First-principles data

We ran mBEEF on BaFeN3 (P-1, no. 2) and found that its near-Fermi-level density of states (DOS, window half-width ≈ 0.4 eV) is 0.308 states/eV per atom, its DOS spin polarization near EF is 25.91 % and its largest single-site spin moment (m_max) is 1.017 Bohr magnetons.
When Ca_Hf (4-fold site) in Hf3Ge2 (P4/mbm, no. 127) (1 in 18) is calculated with rMS-RPBEl, the near-Fermi-level density of states (DOS, window half-width ≈ 0.4 eV) is 0.619 states/eV per atom.
When Bi_Si in WTi2C2Si (P6_3/mmc, no. 194) (1 in 8) is calculated with PBEsol, the near-Fermi-level density of states (DOS, window half-width ≈ 0.4 eV) is 0.482 states/eV per atom.
When Mn_Ni (next to 8 Al, 5 Ni and 1 Ru) in RuCo2Ni3Al6 (Pmm2, no. 25) (1 in 6) is calculated with PBEsol, the near-Fermi-level density of states (DOS, window half-width ≈ 0.4 eV) is 0.516 states/eV per atom, the DOS spin polarization near EF is 1.08 %, the total spin moment per cell is 0.412 Bohr magnetons and the largest single-site spin moment (m_max) is 0.166 Bohr magnetons.
When Cl_O in La5Si3O (P6_3/mcm, no. 193) (1 in 4) is calculated with r2SCAN, the near-Fermi-level density of states (DOS, window half-width ≈ 0.4 eV) is 0.600 states/eV per atom.
When V_Pt^× in Fe3PtPdNi7 (Pmm2, no. 25) (48-atom cell) is calculated with r2SCAN+rVV10, the near-Fermi-level density of states (DOS, window half-width ≈ 0.4 eV) is 0.598 states/eV per atom, the DOS spin polarization near EF is -54.60 %, the total spin moment per cell is 62.19 Bohr magnetons and the largest single-site spin moment (m_max) is 3.350 Bohr magnetons.
We ran HSE06 on Sc4Hf3TaN8 (R-3m, no. 166) and found that its near-Fermi-level density of states (DOS, window half-width ≈ 0.4 eV) is 0.203 states/eV per atom.
We ran optB88-vdW on Pt substituting for Ag in AgTaS3 (Cmcm) (1 in 6) and found that its near-Fermi-level density of states (DOS, window half-width ≈ 0.4 eV) is 0.201 states/eV per atom.
When Ti3MnRh2 (P4/mmm, no. 123) is calculated with HSE06, the near-Fermi-level density of states (DOS, window half-width ≈ 0.4 eV) is 0.485 states/eV per atom.
When a neutral Mo vacancy (site 1 of 2) in W3Mo4 (I4/mmm) (35-atom cell) is calculated with PBEsol, the near-Fermi-level density of states (DOS, window half-width ≈ 0.4 eV) is 0.572 states/eV per atom.
We ran r2SCAN+SOC on Cu_Au in LaAuSi (P6_3/mmc, no. 194) (12.5% Cu) and found that its near-Fermi-level density of states (DOS, window half-width ≈ 0.4 eV) is 0.500 states/eV per atom.
We ran PBEsol on Ir3PtCu4 (C2/m, no. 12) and found that its near-Fermi-level density of states (DOS, window half-width ≈ 0.4 eV) is 1.101 states/eV per atom, its isotropic shear modulus μ (Hill approximation) is 83.54 GPa, its E_VRH is 226.0 GPa and its Poisson's ratio (Hill) is 0.353.
When Zn_Ir^× in ZrIr2Zn (Fm-3m, no. 225) (32-atom cell) is calculated with HSE06, the near-Fermi-level density of states (DOS, window half-width ≈ 0.4 eV) is 0.156 states/eV per atom.
When K_Sr in SrMgPdZn (R3m, no. 160) (1 in 13) is calculated with PBEsol, the near-Fermi-level density of states (DOS, window half-width ≈ 0.4 eV) is 0.483 states/eV per atom.
We ran r2SCAN+SOC on Sr2Au4ZnGe3 (P-4m2, no. 115) and found that its near-Fermi-level density of states (DOS, window half-width ≈ 0.4 eV) is 0.386 states/eV per atom.
We ran PBEsol on V_Ca^× (6-fold site) in CaPdNi2 (R-3m, no. 166) (36-atom cell) and found that its near-Fermi-level density of states (DOS, window half-width ≈ 0.4 eV) is 1.089 states/eV per atom, its DOS spin polarization near EF is -24.23 %, its total spin moment per cell is 6.339 Bohr magnetons and its largest single-site spin moment (m_max) is 0.374 Bohr magnetons.